First-principles data

According to rev-vdW-DF2, IrI adsorbed on the Ir (111) facet has a shortest bond from adsorbate Ir to surface Ir of 2.46 Å and a Ir-I bond length within the adsorbate of 2.51 Å.